formula; symmetry; method; Co 3d electron count per atom (filled states); occupied Co 3d band center relative to the valence band maximum [eV]; Au 5d electron count per atom (filled states); occupied Au 5d band center relative to the valence band maximum [eV]; O 2p electron count per atom (filled states); occupied O 2p band center relative to the valence band maximum [eV]
orthorhombic Na₄CoAuO₅; No. 63; r2SCAN+U; 6.9; -3.84; 8.8; -4.03; 5.1; -2.15